Simulation summary

[HSE] wurtzite aluminum nitride (P63mc), molybdenum substitutional on aluminum, q = +1, spin state 2S = 2: smallest eigenvalue of the on-site force-constant matrix of Mo = 15.9 eV/Å², on-site force constant of Mo along the intermediate principal axis = 30.3 eV/Å², on-site force constant of Mo along the stiffest direction = 30.3 eV/Å²
[r²SCAN] 4H-silicon carbide (P63mc), molybdenum substitutional on carbon, 4H phase, off-center Mo_C(h) in the +2 charge state, akin to a vacancy-interstitial complex: smallest eigenvalue of the on-site force-constant matrix of Mo = 21.0 eV/Å², on-site force constant of Mo along the intermediate principal axis = 38.3 eV/Å², on-site force constant of Mo along the stiffest direction = 38.9 eV/Å²
[GGA-PBEsol] wurtzite ZnO (P63mc), Mo on Zn's site, charge +4 (remark: rough, as a distortion around the defect is nearly unstable): smallest eigenvalue of the on-site force-constant matrix of Mo = 46.9 eV/Å², on-site force constant of Mo along the intermediate principal axis = 52.2 eV/Å², on-site force constant of Mo along the stiffest direction = 52.2 eV/Å²
[r²SCAN] zinc-blende gallium phosphide, molybdenum substitutional on gallium, charge state -1: direction-independent on-site spring constant k of molybdenum = 20.1 eV/Å²
[r²SCAN] BN (F-43m), Mo on B's site, charge +1, 2 unpaired electrons: direction-independent on-site spring constant k of molybdenum = 38.0 eV/Å²
[HSE] cubic boron arsenide, molybdenum substitutional on boron, q = +1, spin state 2S = 2 (remark: from a small supercell, whose images affect the defect strongly): direction-independent on-site spring constant k of molybdenum = 20.3 eV/Å²
[GGA-PBEsol] zinc-blende boron phosphide (F-43m), molybdenum substitutional on boron, q = +1, spin state 2S = 2 (remark: from a small supercell, whose images affect the defect strongly): direction-independent on-site spring constant k of molybdenum = 21.7 eV/Å²
[GGA-PBEsol] wurtzite gallium nitride (P63mc), molybdenum substitutional on gallium, q = +1, spin state 2S = 2 (remark: from a small supercell, whose images affect the defect strongly): smallest eigenvalue of the on-site force-constant matrix of Mo = 17.8 eV/Å², on-site force constant of Mo along the intermediate principal axis = 23.0 eV/Å², on-site force constant of Mo along the stiffest direction = 23.0 eV/Å²
[GGA-PBEsol] C (Fd-3m), Mo on C's site, neutral, 2 unpaired electrons (remark: from a small supercell, whose images affect the defect strongly): direction-independent on-site spring constant k of molybdenum = 39.9 eV/Å²